DFT results

P63/mmc CaIn2P2(0001) on Pnma YF3(101) | r2SCAN+rVV10 with HSE06 band edges | valence offset (film less substrate): 6.95 eV | conduction offset (film less substrate): -2.22 eV